Calculated properties

Crystal, Symmetry, System, Method, Remark, Smallest eigenvalue of the on-site force-constant matrix of As [eV/Å²], Middle eigenvalue of the on-site force-constant matrix of As [eV/Å²], on-site spring constant k_max of arsenic in the direction of greatest stiffness [eV/Å²]
4H-SiC, P63mc, "interstitial As, 4H polytype, charge +5", HSE06, "from a small supercell, whose images affect the defect strongly", 29.3, 30.2, 31.7